Computed values

According to r2SCAN on r2SCAN+rVV10 geometries, a surface Hf atom (bonded to 6 O, and to O of the adsorbate; 1.8 Å below the adsorbate-free surface's top heavy atom) beside the adsorbed product of the step O-MoF5* + H2O → O-MoF4(OH)* + HF (earlier: MoF6 binds at O-H and loses F as HF) on hydroxylated m-HfO2(-111) slab with 2.3 singly coordinated and 2.3 bridge-bonded OH groups per nm² of surface (adsorbate coverage of 0.76 per nm²) (remark: the product may have lower forms) has a Bader charge of Hf (ground state) of 2.66 e and a Bader charge of Hf (with the core hole, counting its charge) of 2.82 e.